DFT results

* ScGe2BiSe5 (P3m1), (0001) in-plane biaxial strain of +2%, no out-of-plane cell relaxation: rev-vdW-DF2 (remark: doubtful) density of states within about 0.2 eV of the Fermi level 0.186 states/eV per atom
* CoAl3 (P4/mmm): PBEsol density of states within about 0.2 eV of the Fermi level 0.456 states/eV per atom, mean Fermi velocity 5.709 10⁵ m/s, shear modulus (Hill average) 35.53 GPa, Young's modulus (Hill average) 96.45 GPa, elastic constant C11 241.2 GPa, elastic constant C12 61.32 GPa